Simulation summary

Formula  Space group  System  Theory  Remark  Result
4H-CSi  -  Niᵢ center, at the energy minimum of the migration path  HSE06  not checked against measurements  Ω_rel at q = 0 8.4 Å^3
orthorhombic HfO₂  Pca2₁  F_O-Al_Hf complex, energetically preferred configuration in each charge state  DD-r2SCAN  not checked against measurements  relaxation volume of the defect with charge -2, electron chemical potential at the VBM -2.5 Å^3; defect relaxation volume in charge state -2 at E_F = E_CBM -6.1 Å^3; biaxial strain coefficient of the formation energy ((001) plane, tensile strain positive) in charge state -2, Fermi energy at the valence-band maximum -19 meV/%; strain derivative of the defect formation energy under uniaxial tension along [100], charge state -2, Fermi level at the VBM 28 meV/%
Si-I  -  Mo_Si center, energetically preferred configuration in each charge state  r2SCAN  -  Ω_rel at q = 0 5.9 Å^3; strain derivative of the formation energy in charge state 0 under tensile biaxial strain in the (001) plane -46 meV/%; strain derivative of the defect formation energy under uniaxial tension along [110], charge state 0 -21 meV/%